We ran PBEsol on HSE06 geometries on a vacancy of O in MgO (space group Fm-3m) (charge +1, spin 1/2, about Oh symmetry, nucleus: Mg with 5 O at 2.01 to 2.09 Å, with the most spin, mean of 6 alike) (remark: the isotropic part lacks core polarization) and found that its isotropic ²⁵Mg hyperfine coupling a is -11.6 MHz and its axial ²⁵Mg hyperfine coupling b (A∥ = a + 2b) is -1.27 MHz.
We ran HSE06 on the Mg(Al)-H(i) associate in sapphire (aluminum(III) oxide) (charge +2, spin 1, about C1 symmetry, nucleus: Mg with 6 O at 1.89 to 2.18 Å, part of the defect, 3.32 Å from the atom with the most spin) (remark: the isotropic part lacks core polarization) and found that its isotropic ²⁵Mg hyperfine coupling a is 0.04 MHz and its axial ²⁵Mg hyperfine coupling b (A∥ = a + 2b) is -0.08 MHz.
When the Mg(In)-v(In) associate in bixbyite diindium trioxide (charge -1, spin 1/2, on the In site with 6 O at a mean 2.18 Å and the In site with 6 O at a mean 2.19 Å, about C1 symmetry, nucleus: Mg with 5 O at 2.05 to 2.15 Å, part of the defect, 2.52 Å from the atom with the most spin) is calculated with DD-PBE0 on HSE06 geometries (remark: the isotropic part lacks core polarization), the isotropic ²⁵Mg hyperfine coupling a is 0.45 MHz and the axial ²⁵Mg hyperfine coupling b (A∥ = a + 2b) is -0.20 MHz.
We ran HSE06 on the Mg(Si)-N(O) associate in low quartz (silicon(IV) oxide) (charge +2, spin 1/2, about C1 symmetry, nucleus: Mg with 4 O at 1.82 to 2.14 Å, part of the defect, 2.88 Å from the atom with the most spin) (remark: the isotropic part lacks core polarization) and found that its isotropic ²⁵Mg hyperfine coupling a is -2.73 MHz and its axial ²⁵Mg hyperfine coupling b (A∥ = a + 2b) is -0.31 MHz.